DFT results

[r²SCAN] amorphous InGaZnO4, 24 Ga atoms, defect-free, quenched sample 2 (remark: not checked against measurements; a learned potential made the glass): σ of the initial-state Ga 1s CLS over atoms = 0.25 eV, minimum initial-state Ga 1s binding energy shift relative to the mean = -0.68 eV, highest initial-state Ga 1s binding energy minus the mean for the same atoms = 0.41 eV